Simulation summary

PBEsol + Boltzmann transport gives fcc Al(111) after random deposition of 8.1 C atoms per nm² and a subsequent anneal (average of 2 samples, 111 Å² surface supercell) (remark: the same calculation in r2SCAN missed its lab check) a diffuseness 1 - p of electron scattering (share of drift momentum lost, 0 if specular) of 0.924 and an added resistivity times thickness per surface of a thick film of 8.25 μΩ cm nm.
LDA gives Al0.83Sc0.17N (wurtzite), Gd content 4.17% of cation sites (stress-free, Al38Sc8Gd2N48 SQS supercell, one configuration, monodomain) (remark: not checked against measurements) a piezoelectric constant e33 of 2.11 C/m², a piezoelectric constant e31 of -0.73 C/m², a piezoelectric constant e15 of -0.35 C/m² and a piezoelectric constant e31,f of a clamped film of -1.79 C/m².
PBEsol + Boltzmann transport with a constant mean free path gives inverse perovskite Sc3AlC (r2SCAN-relaxed structure) (remark: the same calculation in r2SCAN missed its lab check; its Fermi surface is small, so slight doping could change this greatly) an ordinary weak-field Hall coefficient at 295 K (negative if electron-like) of -92.2 ×10⁻¹⁰ m³/C.
r2SCAN gives a Si dangling bond (backed by two Si and one O) near the interface of HfO2/SiO2 on Si(001) (0.5 Å into the Si from interface 4, the lower (001) face of Si against SiO2, total charge 0, reaction: Si-H + NH3 → Si-NH2 + H2) (remark: one path at one site in one model; the products have a lower arrangement; not checked against measurements) a reverse barrier of 1.07 eV and a reaction energy (final less initial state) of 1.63 eV.
optB88-vdW//rev-vdW-DF2 predicts that the reaction Ru(Me-amd)(CO)2* → Ru(Me-amd)(CO)* + CO* on Ru(10-15) (Me-amd: N,N'-dimethylacetamidinate) (remark: this method puts whole depositions too far uphill) has a reaction energy (each species adsorbed separately) of -0.10 eV.
r2SCAN gives an In atom (bonded to 6 O; 3.98 Å from the defect) at interstitial H (charge +1; as a hydroxyl; nearest metals Ga at 2.5 Å, Ga at 2.7 Å, In at 2.7 Å, In at 2.7 Å and Ga at 2.8 Å) in In-Ga-O in the amorphous phase (In:Ga at. ratio 1:1) (remark: such values missed their lab check, which had only other elements; a learned potential made the glass) a quadrupole coupling C_Q of ¹¹⁵In of 200 MHz and a field-gradient asymmetry η of 0.20.
HSE06 ΔSCF on r2SCAN geometries gives an O atom (neighbours Zn at 1.90 Å (which has 3 O), Ga at 1.93 Å (5 O), In at 2.16 Å (4 O); 2.15 Å from the defect) at an O vacancy (charge +2; the missing O was bonded to 1 In and 3 Zn; nearest metals In at 1.6 Å, Zn at 2.5 Å, Zn at 2.5 Å, Zn at 2.7 Å and Ga at 3.0 Å) in amorphous mixed oxide of indium, gallium and zinc in the atomic proportions 1:1:4 (remark: not checked against measurements; a learned potential made the glass; without the cell's charged background, about 0.2 eV higher per unit of positive charge) a core-level O 1s binding-energy shift (relative to its element's mean in the defect-free film) of 0.39 eV.
HSE06 on r2SCAN geometries predicts that an O atom (bonded to 3 In; 3.46 Å from the defect) at interstitial H (charge -1; as H on metal; nearest metals In at 1.8 Å, In at 1.9 Å, Zn at 2.9 Å, In at 3.0 Å and Zn at 3.4 Å) in amorphous In-Zn oxide (In:Zn = 2:1) (remark: such values missed their lab check; a learned potential made the glass; usually not the lowest form at this charge) has a quadrupole coupling C_Q of ¹⁷O of 5.44 MHz.
rev-vdW-DF2 gives SiF2I2 adsorbed on the (10-12) facet of NbSi2 with Si as the terminating layer a shortest bond from adsorbate I to surface Nb of 3.05 Å, a F-Si bond length within the adsorbate of 1.59 Å and a longest Si-I bond length within the adsorbate of 2.51 Å.
ωB97M-V/SMD//B3LYP-D4 predicts that Si-O bond breaking by H2PO4⁻(aq) in SiO2 modeled as a SiF3-OSiH3 cluster (3 additional explicit waters, etchant concentration 1 mol/L, associative mechanism, alternative to the lowest-energy path located) (remark: this method missed its lab check) has a Gibbs energy barrier at 25 °C (largest rise from the reactants or any minimum reached first) of 32.4 kJ/mol.
optB88-vdW//rev-vdW-DF2 gives CH2C(CH2)OH* dissociation to CH2C(CH)OH* + H* at the (111) surface of nickel (remark: the same calculation in rev-vdW-DF2 missed its lab check) an activation barrier from the adsorbed reactant of 0.57 eV.
r2SCAN+rVV10 gives an N atom (in a molecule with no bond to the surface; bonded to H and 2 C; accepting an H bond from O) of intact adsorbed HNMe2 on a-SiO2 (4.1 OH/nm²) (areal coverage of 0.69 per square nanometer) (remark: one small patch, and a learned potential made the glass; the surface is metastable, as it has a lower form; at best metastable, as a reacted form is lower) a bond length N-H of 1.02 Å, a bond length N-C of 1.47 Å, a hydrogen-bond length from H to its acceptor (accepted from O) of 1.50 Å and a height above the adsorbate-free surface's top heavy atom of 0.5 Å.